| Crystal | Case | Method | Remark | Result |
|---|---|---|---|---|
| Ni(CH2CHCH2)2(a) + H(a) → Ni(CH2CHCH2)(a) + CH3CHCH2(a) on Ni2Al3(10-11) (Al-terminated) | - | rev-vdW-DF2 | this method puts whole depositions too far uphill | reaction energy (each species adsorbed separately) -0.81 eV |
| the reaction Mo(C6H6)2(NH3)* → Mo(C6H6)2* + NH3* on Mo/N-terminated β-Mo2N(001) | - | RPBE//rev-vdW-DF2 | this method puts whole depositions too far uphill; an adsorbate's ring lies on the surface, and has nearly left its metal; an adsorbed state has a lower form, perhaps behind a barrier; the program warned about an electronic state | reaction energy (each species adsorbed separately) 0.94 eV |
| a-Si2N2O slab carrying 1.7 NH2, 3.4 OH and 3.4 NH per nm² of surface | etch step (*O)SiF3 + HCl(g) → *OH + SiClF3(g) (HCl breaking the last Si-O back bond; once the site has reacted with 2 HF; the site also has a dative bond to *NH2), at the Si coordinated before reaction to three F (1.64, 1.64, 1.67 Å), one N (1.75 Å) and one O (1.77 Å), the 1.77 Å bond breaking, 1.18 nm² cell | rev-vdW-DF2//r2SCAN+rVV10 | not checked against measurements; its edge-sharing tetrahedra may be unusually reactive; one patch of a glass that a learned potential made; one site of one small amorphous model; the by-product is still bonded; the reference surface relaxed to a lower form; the surface is metastable, as it has a lower form | reaction energy (from the separated reactants to the adsorbed products, before desorption) 0.36 eV |
| Ti(0001) with a terrace Br coverage of 0.8 nm⁻² | etch step *Ti + *Br → TiBr(g) (the Ti is an adatom, and takes Br from the terrace), lateral cell area of 1.19 nm² | r2SCAN+rVV10 | not checked against measurements; r2SCAN+rVV10's magnetism here may be an artefact; the open-shell product is less sure | reaction energy (to the separated products) 4.56 eV; desorption energy of the gaseous product 4.59 eV |
| reaction Al(acac)(CH3)2* → Al(acac)(CH3)* + CH3* on Al/Cu-terminated η2-CuAl(001) (axes b < c < a) | acac: acetylacetonate | r2SCAN+rVV10//rev-vdW-DF2 | this method puts whole depositions too far uphill | reaction energy (each species adsorbed separately) -0.46 eV |
| bare a-InGaZnO4 | reaction WF6 → WF5* + F* (dissociative adsorption), periodic cell with a 1.16 nm² cross section | RPBE//r2SCAN+rVV10 | not checked against measurements; one patch of a glass that a learned potential made; other bonds change too | reaction energy (from the separated reactants to the product) -1.11 eV |
| hydroxylated anatase TiO2(001) surface with a terminal OH density of 4.7 nm⁻² | reaction O-H* + ZrCp(NMe2)3 → O-Zr(C5H5)(NMe2)2* + HNMe2 (first ligand exchange), 1.28 nm² slab cell | HSE06-D3(BJ)//r2SCAN+rVV10 | not checked against measurements | reaction energy (from the separated reactants to the separated products) -1.63 eV; reaction energy (from the separated reactants to the separated products, at the best site found) -2.04 eV; reaction energy (from the separated reactants to the adsorbed products, before desorption) -1.74 eV; desorption energy of the gaseous product 0.11 eV |
| SiH3N(CH3)2* → N(CH3)2* + SiH3* step on MnP-type RhSi(011) (setting b < a < c) with Si termination and 12.6 Si atoms nm⁻² of precoverage | simulation cell of 1.58 nm² in the surface plane | r2SCAN+rVV10//rev-vdW-DF2 | not checked against measurements; the search may have missed a lower arrangement of the layer | reaction energy (each species adsorbed separately) -0.64 eV |
| the reaction CHCHCHC* + O* → CCHCHC* + OH* on Pt(111) | - | rev-vdW-DF2 | not checked against measurements | reaction energy (each species adsorbed separately) -0.14 eV |
| Langmuir–Hinshelwood step MoBr4* + H* → MoBr3* + HBr* on the Si-terminated (10-11) plane of hexagonal-phase MoSi2 | - | optB88-vdW//rev-vdW-DF2 | this method puts whole depositions too far uphill; the surface itself rearranges | reaction energy (each species adsorbed separately) 0.97 eV |
| reaction IrO(EtCp)* → IrO* + (EtCp)* on Ir(100) | - | r2SCAN+rVV10//rev-vdW-DF2 | this method puts whole depositions too far uphill; an adsorbate's ring lies on the surface, and has nearly left its metal | reaction energy (each species adsorbed separately) -1.43 eV |
| surface dissociation step CH2CCHC(CH2)O* + * → CH2C(O)CHCCH* + H* on Al/Ru-terminated RuAl(110) | - | optB88-vdW//rev-vdW-DF2 | not checked against measurements | reaction energy (each species adsorbed separately) -0.28 eV |
| elementary step CH3CH2OH* → CH3CHOH* + H* on Mo(110) precovered with 2.3 cyclopentadienyl groups per nm² | simulation cell of 1.75 nm² in the surface plane | RPBE//rev-vdW-DF2 | not checked against measurements | reaction energy (each species adsorbed separately) -0.14 eV |
| reaction Al(C2H5)* → Al* + C2H5* on Al-terminated D023-ZrAl3(110) | - | rev-vdW-DF2 | this method puts whole depositions too far uphill | reaction energy (each species adsorbed separately) 0.11 eV |
| a-Si:H (10% H, H12Si108 cell) | reaction Si-Si + HBr → Si-Br + H-Si of one molecule with one Si-Si bond, one Si–Si bond (2.33 Å) chosen for a low-lying TS, with 4 Si around the attacked atom and 4 Si around the leaving atom, whose other bonds lie at 89°, 111° and 134° to it | rev-vdW-DF2 on r2SCAN+rVV10 geometries | the same calculation in r2SCAN+rVV10 missed its lab check on reaction energies; a learned potential made the glass; other bonds change too; some cells of the glass have a lower form; the attacked bond doesn't fully break | reaction energy (from the free gas and the empty glass, negative if favourable) -0.49 eV |
| surface dissociation step Hf(NH3)Cl3* + * → Hf(NH3)Cl2* + Cl* on Hf/N-terminated HfN(100) | - | rev-vdW-DF2 | this method puts whole depositions too far uphill | reaction energy (each species adsorbed separately) 0.07 eV |